When orthorhombic Ni-Sn compound Ni3Sn2 in Pnma, #62 (+1% biaxial strain in the (001) plane) is calculated with PBEsol, the longest Ni bond length in the first coordination shell is 2.862 Å and the εzz (z normal to the (001) plane) is -0.856 %. We ran PBEsol on monoclinic TiPtNi2Si4 (titanium platinum nickel silicide) in Pm, #6 (-0.75% uniaxial strain along [001]) and found that its longest Ni bond length in the first coordination shell is 2.455 Å and its average transverse strain is 0.359 %. We ran PBEsol on PtPdNi2Ge4 in Pm (+2% biaxial strain in the (001) plane) and found that its longest Ni bond length in the first coordination shell is 2.546 Å and its εzz (z normal to the (001) plane) is -2.160 %. When monoclinic Ni-In-Bi compound Ni3In2Bi2 in C2/m, #12 (-2.4% biaxial strain in the (010) plane) is calculated with PBEsol, the longest Ni bond length in the first coordination shell is 2.737 Å and the εzz (z normal to the (010) plane) is 2.421 %. When orthorhombic Ag-Ni-Sn compound Ag5NiSn2 in Pmm2, #25 (+1% uniaxial strain along [100]) is calculated with LDA, the longest Ni bond length in the first coordination shell is 2.933 Å and the average transverse strain is -0.382 %. We ran PBEsol on IrPtNi2Si4 in Pm (+2.4% biaxial strain in the (100) plane) and found that its longest Ni bond length in the first coordination shell is 2.973 Å and its εzz (z normal to the (100) plane) is -1.841 %. When orthorhombic Zr2NiZnGe2 (zirconium nickel zinc germanide) in Immm, #71 is calculated with PBEsol, the longest Ni bond length in the first coordination shell is 2.987 Å. We ran PBE on Pt3NiGe2Si2 in Pm (-1.2% biaxial strain in the (001) plane) and found that its longest Ni bond length in the first coordination shell is 3.025 Å and its εzz (z normal to the (001) plane) is 1.307 %. When orthorhombic NiGe in Pnma (-0.8% biaxial strain in the (001) plane) is calculated with PBE, the longest Ni bond length in the first coordination shell is 2.827 Å and the εzz (z normal to the (001) plane) is 0.860 %. When orthorhombic Mn-Fe-Pd-Ni compound MnFePdNi5 in Amm2, #38 (+3% biaxial strain in the (001) plane) is calculated with PBE, the longest Ni bond length in the first coordination shell is 2.660 Å and the εzz (z normal to the (001) plane) is -3.458 %. When orthorhombic Ru-Ni compound Ru7Ni3 in Amm2, #38 (+0.8% biaxial strain in the (100) plane) is calculated with PBE, the longest Ni bond length in the first coordination shell is 2.712 Å and the εzz (z normal to the (100) plane) is -0.464 %. We ran r2SCAN on NiCrO4 in Cmcm (+0.5% uniaxial strain along [100]) and found that its longest Ni bond length in the first coordination shell is 2.035 Å and its average transverse strain is -0.206 %. When orthorhombic PtNi3Si4 (platinum nickel silicide) in Pmc2_1, #26 (+2% uniaxial strain along [100]) is calculated with PBE, the longest Ni bond length in the first coordination shell is 2.824 Å and the average transverse strain is -0.789 %. When CuNi2O3 in C2/m (-0.8% uniaxial strain along [001]) is calculated with PBEsol, the longest Ni bond length in the first coordination shell is 2.111 Å and the average transverse strain is 0.289 %. We ran PBEsol on orthorhombic IrNiSi2 (iridium nickel silicide) in Pmm2, #25 (+1% biaxial strain in the (001) plane) and found that its longest Ni bond length in the first coordination shell is 2.935 Å and its εzz (z normal to the (001) plane) is -0.739 %. When orthorhombic La3Ni4Si4 (lanthanum nickel silicide) in Immm, #71 (-1% biaxial strain in the (001) plane) is calculated with PBEsol, the longest Ni bond length in the first coordination shell is 2.377 Å and the εzz (z normal to the (001) plane) is 1.028 %. We ran PBEsol on orthorhombic PdNiSi2 (palladium nickel silicide) in Pmn2_1, #31 (-3.6% biaxial strain in the (010) plane) and found that its longest Ni bond length in the first coordination shell is 2.934 Å and its εzz (z normal to the (010) plane) is 4.425 %. We ran PBEsol on CoNi3Si4 in Pm (+2% biaxial strain in the (100) plane) and found that its longest Ni bond length in the first coordination shell is 2.763 Å and its εzz (z normal to the (100) plane) is -1.929 %. We ran PBE on wilkmanite (Ni3Se4) (+1.5% biaxial strain in the (010) plane) and found that its longest Ni bond length in the first coordination shell is 2.718 Å and its εzz (z normal to the (010) plane) is -1.304 %. When orthorhombic Co2NiSi6 (cobalt nickel silicide) in Immm, #71 (+0.5% uniaxial strain along [001]) is calculated with PBEsol, the longest Ni bond length in the first coordination shell is 2.334 Å and the average transverse strain is -0.146 %. When MnNiF4 in Cmmm (-1.6% uniaxial strain along [100]) is calculated with PBEsol, the longest Ni bond length in the first coordination shell is 2.031 Å and the average transverse strain is 0.324 %. We ran PBE on monoclinic Ni-Ag-Sn compound Ni3Ag3Sn2 in Pm, #6 (+2.4% biaxial strain in the (001) plane) and found that its longest Ni bond length in the first coordination shell is 3.115 Å and its εzz (z normal to the (001) plane) is -2.459 %. When orthorhombic V-Ni-Cu compound VNiCu in Imm2, #44 (-1.5% uniaxial strain along [001]) is calculated with PBEsol, the longest Ni bond length in the first coordination shell is 2.539 Å and the average transverse strain is 0.414 %. When monoclinic PdNi3Si4 (palladium nickel silicide) in Pm, #6 (+3% biaxial strain in the (001) plane) is calculated with PBEsol, the longest Ni bond length in the first coordination shell is 2.822 Å and the εzz (z normal to the (001) plane) is -3.033 %. We ran PBE on orthorhombic Hf-Ti-Ni-Sn compound HfTi2Ni3Sn3 in Imm2, #44 (+1.6% uniaxial strain along [001]) and found that its longest Ni bond length in the first coordination shell is 2.668 Å and its average transverse strain is -0.389 %. When monoclinic Ni5Pt3Ge3Si5 in Pm, #6 (+1.5% biaxial strain in the (001) plane) is calculated with PBEsol, the longest Ni bond length in the first coordination shell is 2.956 Å and the εzz (z normal to the (001) plane) is -1.663 %. When orthorhombic CoNiSi2 (cobalt nickel silicide) in Pmc2_1, #26 (-1.6% biaxial strain in the (001) plane) is calculated with PBEsol, the longest Ni bond length in the first coordination shell is 2.719 Å and the εzz (z normal to the (001) plane) is 1.583 %. We ran PBEsol on PtNiSi2 in Pmn21 and found that its longest Ni bond length in the first coordination shell is 2.793 Å. We ran PBEsol on monoclinic Co3Ni3Sn4S4 (cobalt nickel tin sulfide) in Cm, #8 (-1.6% biaxial strain in the (001) plane) and found that its longest Ni bond length in the first coordination shell is 2.166 Å and its εzz (z normal to the (001) plane) is 1.582 %. When orthorhombic Ni2GeSi in Pmn2_1, #31 (-2.4% uniaxial strain along [100]) is calculated with PBE, the longest Ni bond length in the first coordination shell is 2.936 Å and the average transverse strain is 1.102 %. We ran PBEsol on monoclinic Ni2Pt2GeSi3 in Pm, #6 (-2.4% biaxial strain in the (010) plane) and found that its longest Ni bond length in the first coordination shell is 2.834 Å and its εzz (z normal to the (010) plane) is 2.906 %. We ran LDA on orthorhombic Ni4SiGe3 in Pmn2_1, #31 (+2% uniaxial strain along [001]) and found that its longest Ni bond length in the first coordination shell is 2.809 Å and its average transverse strain is -0.638 %.